DFT results

Crystal	Space group	Functional	Longitudinal speed of sound [km/s]	Transverse speed of sound [km/s]	Debye temperature [K]	expt.
CaFe4Sb12	Im-3	DFT (LDA)	4.69	2.62	309	-
Mn3Sn	P63/mmc	RPBE	4.37	2.63	346	-
rhombohedral Ni₃TeO₆	R3	rev-vdW-DF2	6.56	3.39	516	-
Hf₂InC MAX phase	-	revPBE+D3	4.89	2.98	379	Debye temperature = 330 K (211 MAX phase, calorimetric)